Ag2GaLa (space group Amm2) by r2SCAN → imaginary part of the interband dielectric function at 0.5 eV 81, imaginary part of the interband dielectric function at 0.75 eV 55, imaginary part of the interband dielectric function at 1 eV 41, imaginary part of the interband dielectric function at 1.25 eV 34, imaginary part of the interband dielectric function at 1.5 eV 24, imaginary part of the interband dielectric function at 2 eV 21
Al2PtSr (space group Cmcm) by r2SCAN → imaginary part of the interband dielectric function at 0.5 eV 55, imaginary part of the interband dielectric function at 0.75 eV 36, imaginary part of the interband dielectric function at 1 eV 26, imaginary part of the interband dielectric function at 1.25 eV 17, imaginary part of the interband dielectric function at 1.5 eV 18, imaginary part of the interband dielectric function at 2 eV 10